Simulation summary

formula  symmetry  theory  remark  energy of mixing ΔE_mix (reference states: NaBa₄Ta₃O₁₂ and NaSr₄Ta₃O₁₂, both in space group Im3̄m) [meV per atom]
rhombohedral Ta₃SrBa₃NaO₁₂  No. 166  DFT (PBEsol)  doubtful: the cell and its end members may not have kept one structure  1.302